First-principles data

indium zinc oxide (amorphous, 1 In per 2 Zn), nearest metal to an H on metal at an O vacancy holding two H (charge +2) / LAK ΔSCF on r2SCAN geometries (remark: not checked against measurements; a learned potential made the glass) / dispersion (1 s.d.) of zinc 2p core-level shifts among the 6 such sites occupied by zinc: 0.15 eV
amorphous indium gallium zinc oxide with an atomic ratio of In:Ga:Zn = 1:3:2, Zn atom (neighbours O at 1.86 and 1.89 Å; nearest metal Ga at 2.79 Å; 1.39 Å from the defect) at an O vacancy with one H 3.9 Å away (charge 0; as H on metal; the missing O was bonded to 2 Ga and 1 Zn; the metals nearest to the vacant site are Zn at 1.4 Å, Ga at 1.9 Å, Ga at 2.3 Å, Zn at 3.1 Å and Zn at 3.7 Å) / r2SCAN (remark: a learned potential made the glass; this form is never the stable one in HSE06) / s-orbital spin population in the atom's PAW sphere: 0.040 electrons / p-orbital spin population in the atom's PAW sphere: 0.055 electrons / l = 2 spin population in the atom's PAW augmentation sphere: 0.019 electrons
gallium mononitride, Na interstitial defect, defects of charge +1 at 1×10²⁰ cm⁻³, no scattering by free electrons or holes, mean over crystal directions / r2SCAN + T-matrix and Boltzmann transport (remark: this method missed its lab check on dopants that give free carriers; the defect's scattering is probably a little low) / lattice contribution to the thermal conductivity at 200 K: 233 W/(m K) / lattice contribution to the thermal conductivity at 400 K: 106 W/(m K) / lattice contribution to the thermal conductivity at 600 K: 71.7 W/(m K)
amorphous indium gallium zinc oxide with an atomic ratio of In:Ga:Zn = 2:1:3, O atom (bonded to 2 In and 1 Zn; 3.13 Å from the defect) at an O vacancy holding one H (charge +1; as H on metal; the missing O was bonded to 3 In; nearest metals In at 2.1 Å, In at 2.2 Å, In at 2.6 Å, Ga at 2.7 Å and Ga at 3.2 Å) / r2SCAN (remark: not checked against measurements; a learned potential made the glass; without the cell's charged background, about 0.2 eV higher per unit of positive charge; with the core hole its sign may differ) / O 1s BE shift (initial state only) vs. mean O BE of the defect-free film: -0.05 eV / initial-state contribution to the O 1s binding energy shift, referenced to the same atom with no defect present: 0.18 eV